{"compound": "bare Cu(111) facet", "system": "reaction N2H4 → NHNH2* + H* (dissociative adsorption), surface supercell of 0.88 nm²", "method": "transition-state theory on rev-vdW-DF2//r²SCAN+rVV10", "remark": "r2SCAN+rVV10 missed its lab check on barriers", "log10 of the rate coefficient in s⁻¹ for crossing the barrier out of the adsorbed state at 300 °C": 3.9, "log10 of the rate coefficient in s⁻¹ for crossing the barrier out of the adsorbed state at 400 °C": 5.3}
{"compound": "HfO₂", "space_group": "Pca2₁, #29", "system": "O-site vacancy paired with Ti replacing Hf, charge +1, spin 1/2, on the O site with 4 Hf at a mean 2.18 Å, about C1 symmetry, nucleus: Hf with 7 O at 2.03 to 2.26 Å, 3.36 Å from the atom with the most spin", "method": "DD-PBE0 on HSE06 geometries", "remark": "the electron may be partly the host's own", "net spin within the atom's Voronoi cell [electrons]": 0.003}
{"compound": "alpha-Al₂O₃", "system": "Pt interstitial, charge +1, spin 1/2, about C1 symmetry, nucleus: O with 4 Al at 1.91 to 2.03 Å and 1 Pt at 2.31 Å, 2.31 Å from the atom with the most spin", "method": "r²SCAN on HSE06 geometries", "eQV_zz/h at the ¹⁷O nucleus [MHz]": 1.55, "net spin within the atom's Voronoi cell [electrons]": 0.087}
{"compound": "sphalerite ZnSe", "system": "Li replacing Zn paired with In replacing Zn, Cs geometry, charge q = 0", "method": "HSE06 at r²SCAN's lattice", "average Li–Se bond length (4 bonds of the defect Li, 64-site supercell, single k-point) [Å]": 2.448}